Task: estimate the DFT (PBEsol) result for FeAl5V2 [Cmmm] (at 5 GPa).
Answer: N(E) within ~0.2 eV of EF 0.696 states/eV per atom, spin polarization ratio near the Fermi energy -3.52 % and largest atomic spin magnetic moment 2.390 Bohr magnetons

Task: estimate the hybrid DFT (HSE06) result for SnCuRhTi [F-43m].
Answer: calculated energy gap 0.3 eV

Q: What does DFT (r2SCAN) give for Ge5S2SeTe2 [I4mm]?
A: The unit-cell parameter a is 4.049 Å, the lattice parameter c is 29.30 Å, the ρ is 5.264 g/cm^3 and the average nearest-neighbor distance is 2.571 Å.

Q: What does DFT (r2SCAN) give for Cu2FeAlO4 [P-3m1] (+3% biaxial strain in the (10-10) plane, other dimensions held)?
A: The largest atomic spin magnetic moment is 4.080 Bohr magnetons.